| Compound | Symmetry | Case | Functional | Remark | Result |
|---|---|---|---|---|---|
| amorphous oxide with a metal composition of In:Ga:Zn = 3:1:2 | - | O atom (bonded to 3 In; 2.88 Å from the defect) at an O vacancy (charge 0; the missing O was bonded to 2 In, 1 Ga and 1 Zn; nearest metals Ga at 1.5 Å, In at 1.9 Å, Zn at 2.0 Å, In at 2.6 Å and Ga at 3.0 Å) | DFT-r2SCAN | such values missed their lab check; a learned potential made the glass | ¹⁷O quadrupolar coupling constant C_Q 3.48 MHz; asymmetry η$_{Q}$ of the quadrupole coupling tensor 0.86 |
| the reaction CH3NH2* → CH3NH* + H* on W(110) | - | - | r2SCAN+rVV10//rev-vdW-DF2 | the same calculation in rev-vdW-DF2 missed its lab check | reaction barrier measured from the adsorbed reactant 0.85 eV; transition-state energy relative to the gas-phase reactant -0.68 eV |
| polar orthorhombic (Pca21) HfO2 with Er on 6.25% of the cation sites and compensating vacancies on 1.56% of the O sites | - | (111) film at 0% biaxial strain, one quasi-random Hf30Er2O63 cell | r2SCAN+rVV10 | - | mass density 10.383 g/cm³; effective frequency of the polar phonons 305 cm⁻¹ |
| reaction in which solvent water hydrolyzes the Ge–N bond of a Ge(OH)$_{3}$-NHGe(OH)$_{3}$ cluster mimicking an oxidized germanium nitride surface | - | neat H₂O, associative path, 3 added explicit H₂O | LC-ωPBE-D3(BJ)/SMD//B3LYP-D4 | this method missed its lab check | Gibbs free energy barrier at 25 °C (largest rise from the reactants or any preceding minimum) 67.3 kJ/mol; log10 of the Eyring rate constant per bond (s⁻¹) in pure water at 25 °C 1.0 |
| a-HfO$_{2}$/a-Al$_{2}$O$_{3}$ interface with a nearby oxygen vacancy | - | with the Fermi level at the a-HfO$_{2}$ VBM and O$_{2}$ molecules as reference state, 1.0 Å into a-Al$_{2}$O$_{3}$ from interface 2, bonds to 2 aluminum and 1 hafnium | DFT-HSE06 | one site in one model; not converged with the cell's size; a lower structure may be missing; not checked against measurements | formation energy for a defect charge of +2 -1.29 eV |
| amorphous oxide with a metal composition of In:Ga:Zn = 2:1:3 | - | In atom (bonded to 5 O; to 6 O without the defect; 3.71 Å from the defect) at an O vacancy holding one H (charge +1; as H on metal; the missing O was bonded to 1 In and 2 Zn; nearest metals Zn at 2.0 Å, Zn at 2.2 Å, In at 2.5 Å, Zn at 3.0 Å and In at 3.1 Å) | LAK on r2SCAN geometries | such values missed their lab check, which had only other elements; a learned potential made the glass | ¹¹⁵In nuclear quadrupole coupling constant (C_Q) -181 MHz |
| alpha-quartz SiO2 | P3221 | C on Si's site next to Ga on Si's site, charge -1, C1 symmetry, local vibrational mode: the 5th highest of 5, in a phonon gap | DFT-r2SCAN | may lie within the host's longitudinal optical band | KE(defect C)/KE(mode) 0.47; fractional contribution to the kinetic energy of the mode from one oxygen atom located 1.42 Å from the defect carbon 0.15; fractional contribution to the kinetic energy of the mode from one oxygen atom located 1.41 Å from the defect carbon 0.08; fractional contribution of a nearby silicon atom to the kinetic energy of the mode (greater of 2 such contributions) 0.07; fractional contribution to the kinetic energy of the mode from one oxygen atom located 1.43 Å from the defect carbon 0.07; modal KE fraction (nearby Si, lower value of 2) 0.02 |
| m-ZrO$_{2}$ (space group P21/c) with uncompensated oxygen vacancies at 6.25% of oxygen sites | - | fully relaxed Zr$_{32}$O$_{60}$ supercell | HSE06 on r2SCAN+rVV10 geometries | not checked against measurements | highest occupied energy level vs. that of the polar Pca2_1 polymorph, aligned on the anions 0.60 eV; lowest unoccupied level relative to that of the polar Pca21 phase, aligned at the anions -0.04 eV |
| Ru(0001) with 25% of its top-layer atoms replaced by Cr | - | - | DFT-PBEsol | the added element's arrangement is assumed | E$_{vac}$ − E$_{F}$ 5.06 eV |
| Si–N bond cleavage by aqueous H$_{2}$F$_{3}$⁻ in the silicon nitride cluster model SiF$_{3}$-N(SiH$_{3}$)$_{2}$ | - | 3 additional explicit water molecules, 1 M etchant, associative mechanism | LC-ωPBE-D3(BJ)/SMD//B3LYP-D4 | this method missed its lab check | Gibbs free energy of association of the separated reactants into the reactant complex at 25 °C 35.1 kJ/mol; Gibbs free energy of the first transition state (Si-F bond formation) relative to the separated reactants at 25 °C 36.6 kJ/mol; ΔG of the first intermediate (adduct) vs. separated reactants at 25 °C -12.2 kJ/mol; Gibbs free energy ΔG at 25 °C of the second transition state, in which the Si–F bond forms and hydrogen is transferred, referenced to infinitely separated reactants 18.1 kJ/mol; Gibbs free energy change from the separated reactants to the second intermediate, an adduct, at 25 °C -1.0 kJ/mol; ΔG(TS3, 3 H transfers) vs. separated reactants at 25 °C 10.6 kJ/mol |
| gas-phase ion-pair formation e⁻ + ZnMe(GeH3) → Zn(GeH3)⁺ + CH3⁻ + e⁻ | - | - | PBE0-D3(BJ)//ωB97X-D3(BJ) | not checked against measurements | thermodynamic energy threshold E$_{thr}$ at 0 K 9.83 eV |
| wurtzite ZnO with Mg on 16.7% of the cation sites | - | (0001) film at +1% biaxial strain, one quasi-random Zn40Mg8O48 cell | DFT (LDA) | not checked against measurements | basal-plane static dielectric constant at fixed strain 8.49; static dielectric constant parallel to c at constant strain, ε$_{∥}$^S 9.45 |
| parallel bilayer of GaSe-type AlTe on InSe with its upper layer shifted 1/6 of the cell's long diagonal from AbbA AbbA stacking | - | sites lettered from the bottom, anions in capitals, strained to a common lattice, AbbA BccB is at 1/3 | r2SCAN+rVV10 | not checked against measurements | energy referenced to the AbbA BccB configuration 52.07 meV per unit cell; vertical separation between the closest atomic planes of neighboring layers 3.778 Å; electrostatic potential difference (vacuum above minus vacuum below) 79.4 mV |
| thermal ALD of MoSi2 on Si-terminated tetragonal MoSi2(112) from Mo((CH3)3CN)2(N(CH3)2)2, then Si2H6 | - | doses: 10 Pa for 2 s then 100 Pa for 10 s, with 5 s purges | a mean-field microkinetic model on optB88-vdW//rev-vdW-DF2 (worse than guessing on published processes) | this model missed its lab check; growth from the precursor alone may be false; the model has no sink for the precursor's carbon, so any that stays limits growth; saturation is unsure, as dense layers rebuild the surface; no growth of MoSi2, with solid Si3N4 favoured; that may be false, as this functional puts deposition too far uphill; not yet steady | net growth per cycle (GPC) of Mo at 200 °C 0.0051 atoms/nm²; net growth per cycle (GPC) of Si at 200 °C 0.010 atoms/nm²; net growth per cycle (GPC) of Mo at 300 °C 0.0051 atoms/nm²; net growth per cycle (GPC) of Si at 300 °C 0.010 atoms/nm² |
| first transition state in the aqueous cleavage of the Si-O bond of Si(OH)3-OSi(OH)F2 (a cluster model of SiO2) by acid hydrolysis with H3O⁺ | - | 3 further explicit waters, etchant at 1 mol/L, associative path; at this point: Si-O forms | B3LYP-D4/C-PCM | - | Si–O distance to the leaving group 1.681 Å; modulus of the imaginary frequency ω$_{i}$ 118 cm⁻¹; Si-O distance (forming bond) 2.283 Å; ∠(forming bond, bond to LG) 178 ° |
| CH$_{2}$N* dissociation to CH$_{2}$* + N* on the IrAl(110) surface exposing both Al and Ir | - | - | harmonic transition-state theory on rev-vdW-DF2 | this method missed its lab check on barriers | log10(k$_{f}$/s⁻¹) at 200 °C -8.1; log10(k$_{f}$/s⁻¹) at 300 °C -4.3; log10(k$_{f}$/s⁻¹) at 400 °C -1.7; log10(k$_{rev}$/s⁻¹) at 300 °C, per site at unit coverages 2.0 |
| gas-phase dissociation ZrCp2Cl⁻ → ZrCpCl + Cp⁻ | - | - | ωB97M-V//ωB97X-D3(BJ) | not checked against measurements; a ground state's spin is unsure | fragmentation energy at 0 K 3.26 eV |
| neutral H atom interacting with a neutral As atom in vacuum | - | putative electronic ground state | scalar-relativistic r2SCAN | - | energy difference ΔE between the second-lowest and lowest electronic configurations found at a separation of 0.05 Å 0.37 eV; energy difference ΔE between the second-lowest and lowest electronic configurations found at a separation of 0.07 Å 0.35 eV; energy difference ΔE between the second-lowest and lowest electronic configurations found at a separation of 0.1 Å 0.36 eV; energy difference ΔE between the second-lowest and lowest electronic configurations found at a separation of 0.125 Å 0.44 eV; energy difference ΔE between the second-lowest and lowest electronic configurations found at a separation of 0.15 Å 0.57 eV; energy difference ΔE between the second-lowest and lowest electronic configurations found at a separation of 0.2 Å 0.77 eV |
| amorphous oxide with a metal composition of In:Ga:Zn = 5:1:6 | - | Zn atom (neighbours O at 1.89, 1.95 and 2.05 Å; H at 1.67 Å; nearest metal In at 2.91 Å; 1.67 Å from the defect) at interstitial H (charge -1; as H on metal; nearest metals Zn at 1.7 Å, Zn at 1.8 Å, In at 2.6 Å, In at 2.9 Å and Ga at 3.0 Å) | LAK ΔSCF on r2SCAN geometries | not checked against measurements; a learned potential made the glass; usually not the lowest form at this charge; without the cell's charged background, about 0.2 eV higher per unit of positive charge | Zn 2p core-level binding energy shift relative to the Zn average in the defect-free film 0.04 eV |
| the gas-phase dissociative ionization e⁻ + SiPhF2 → SiPhF⁺ + F + 2 e⁻ | - | - | PBE0-D3(BJ)//ωB97X-D3(BJ) | not checked against measurements | thermodynamic energy threshold E$_{thr}$ at 0 K 13.24 eV |
| additional Cl atom in a-Ta$_{4}$N$_{5}$ | - | not ZPE-corrected, mean across cells | RPBE on rescaled r2SCAN geometries | not checked against measurements; a most stable site has a host atom moved to another place, and a lower one may have been missed; the glass itself settled at a site, which makes this unsure; an unconverged hop may be higher; leaves out a cell with no converged saddle; for H in metallic glasses such barriers are mostly above the measured ones; a learned potential made the glass | energy barrier to diffusion E$_{diff}$ 3.26 eV |
| zinc oxide | - | nitrogen incorporated on the oxygen sublattice, charge 0, spin 1/2, about Cs symmetry, nucleus: O with 4 Zn at 1.97 to 1.99 Å, 3.16 Å from the atom with the most spin, mean of 2 alike | DFT-HSE06 | its structure isn't quite that of the measured centre | ¹⁷O principal hyperfine coupling constant (smallest in magnitude) -2.91 MHz; intermediate-magnitude principal value of the ¹⁷O hyperfine tensor -3.02 MHz; oxygen-17 hyperfine interaction tensor eigenvalue farthest from zero -17.9 MHz; A$_{iso}$^core(¹⁷O) 4.10 MHz |
| aqueous oxidation of the Si-Si bond of SiH(OH)-SiH2 in the ring SiH(OH)(SiH2)4 (a cluster model of amorphous silicon) by HO2⁻ | - | explicit solvation by 3 extra waters, 1 molar etchant, oxidation in more than one elementary step | PBE0-D3(BJ)/SMD//B3LYP-D4 | this method missed its lab check; the change with temperature is unreliable | base-10 logarithm of the per-bond Eyring rate in s⁻¹ at 80 °C and an etchant concentration of 1 mol L⁻¹ 7.7 |
| reaction Rh(cod)(Cp)* → Rh(cyclo[CCHCHCHCH])(cod)* + H* on Rh(111) precovered with 1.3 (Cp) per nm² | - | 1.57 nm² cell, cod: 1,5-cyclooctadiene | rev-vdW-DF2 | this method missed its lab check on clean surfaces' barriers; any barrier to entering the layer is left out | transition-state energy relative to the gas-phase reactant -0.88 eV |